DFT results

Yb-doped polar orthorhombic Hf0.5Zr0.5O2 (Pca2₁) with Yb on 12.5% of cation sites and charge-compensating vacancies on 3.12% of O sites, stress-free, one Hf14Zr14Yb4O62 SQS, homogeneous ferroelectric reversal, oxygen shifting across the cation planes via the Pbcm phase; r²SCAN (remark: not checked against measurements); ferroelectric switching barrier 177.5 meV per formula unit; energy of the switched state referenced to the as-built state, dopants staying on the same sites 18.4 meV per formula unit; spontaneous polarisation along c, taken as half the switched charge 70.9 μC/cm2
monoclinic HfO2, interstitial H paired with interstitial N (H_{i}–N_{i}), ground-state configuration in each charge state; DD-r²SCAN (remark: not checked against measurements); minimum eigenvalue of the elastic dipole tensor P(q = +2), electron chemical potential at the VBM (positive for a defect that expands the host) 3.7 eV; second-largest principal value of the elastic dipole tensor Pij at q = +2 with the Fermi level at the valence band edge (positive sign for expansion) 6.2 eV; P1 in the +2 charge state for EF = Ev (elastic dipole principal values ordered P1 ≥ P2 ≥ P3, positive for dilatation of the crystal) 12.5 eV
the fcc Rh(111) / CsCl-type IrAl(110) junction, listed from the bottom up, matched at 10:5 surface cells, strained by up to 2.7%, close-packed rows parallel; r²SCAN (remark: an idealized interface); net Bader charge of the lower Rh normalized to interface area -4.1 e/nm²; areal net Bader charge of the upper IrAl 4.1 e/nm²
wurtzite GaN doped with 33.3% Dy on the cation sites, fully relaxed Ga32Dy16N48 supercell, one special quasi-random structure; PBEsol (remark: not checked against measurements); electromechanical coupling coefficient k_t² 9.7 %
Pca2_1 Hf0.5Zr0.5O2:(La,Al) with 3.12% La and 3.12% Al on the cation sublattice and 1.56% charge-compensating V_O on the O sublattice, unstressed, one Hf15Zr15LaAlO63 SQS, +P to −P along the lowest unconstrained path located, 32 f.u. switched; HSE06 on r²SCAN+rVV10 geometries (remark: not checked against measurements); ferroelectric switching barrier 25.3 meV per formula unit
InP (F-43m), Si_In at the In core of the 90° Shockley partial dislocation, Burgers vector 1/6⟨112⟩, line along ⟨110⟩, glide plane (111), core structure: glide set, with the double-period reconstruction, one defect per 16.7 Å of line; HSE06 on r²SCAN geometries (remark: the same calculation in r2SCAN missed its lab check in Si; includes the potential of a charged line, which depends on the cell); segregation energy to the dislocation with EF at VBM + 0.82 eV, sign chosen so that positive means attraction 0.72 eV; segregation energy to the dislocation with EF at VBM + 1.35 eV, sign chosen so that positive means attraction 0.72 eV
amorphous SiO2 with 4.1 OH per nm², reaction C3H9Si* + H2 → C3H10Si + H* at a full inhibitor layer of (dimethylamino)trimethylsilane (bound by SiMe3(NMe2) + H* → SiC3H9* + C2H7N; 2.8 per nm²), 1.45 nm² cell, gas at 10 Pa; transition-state theory on ωB97M-V//r²SCAN+rVV10 (remark: r2SCAN+rVV10 missed its lab check on layers' densities and losses; one patch of a glass that a learned potential made; the loss may only thin the layer; the slab has a lower form); log10(net TOF / s⁻¹) at 150 °C, without competing reactions -28.4; log10(net TOF / s⁻¹) at 250 °C, without competing reactions -22.4; log10(net TOF / s⁻¹) at 350 °C, without competing reactions -18.4; log10(net TOF / s⁻¹) at 450 °C, without competing reactions -15.4
interstitial B at the coincidence interface of C54 TiSi2(001) with Si-terminated 3C-SiC(111), 1 solute atom/0.59 nm², supercell matching 3:7 surface cells, rotation θ = 10.7°, ε(SiC) = 1.6%, 1%, with a < b < c; r²SCAN (remark: this method missed its lab check; an idealized interface, with no sites tried inside the SiC; a lower, rearranged form isn't counted); change in Griffith work of interfacial separation per solute atom (Rice-Wang, negative if embrittling), solute on the TiSi2 fracture surface -0.31 eV; ΔW_sep (solute on the TiSi2 fracture surface) -0.08 J/m^2